DFT results

| Formula | Case | Functional | Remark | Result |
|---|---|---|---|---|
| CoCp2 adsorbed on bare β-Si3N4(0001) | coverage 0.67 per nm², intact | r²SCAN+rVV10 | partly dissociated, with a bond stretched by over 18%; the surface is metastable, as it has a lower form | closest bonding distance of adsorbate Co to surface Si 2.69 Å; closest bonding distance of adsorbate C to surface Si 1.90 Å; closest bonding distance of adsorbate Co to surface N 1.89 Å; closest bonding distance of adsorbate C to surface N 1.45 Å; largest Δd(Co-C) on adsorption 1.850 Å; largest C-C bond length change upon adsorption 0.170 Å |
| CoCl$_2$ adsorbed on a silicon-terminated CoSi$_2$(111) slab precovered with 9.0 chlorine atoms per nm² | 1.12 nm² cell | rev-vdW-DF2 | the surface itself rearranges; the layer rearranges into a higher form than its reference, and a lower one may exist; an adsorbed state may be short-lived; may include a further rebuilding of the surface | shortest interfacial Co–Si bond, adsorbate Co to surface Si 2.27 Å; minimum Co(ads)-Co(surf) bond distance 2.60 Å; shortest interfacial Cl–Si bond, adsorbate Cl to surface Si 2.13 Å; longest intra-adsorbate Co-Cl bond length 2.45 Å |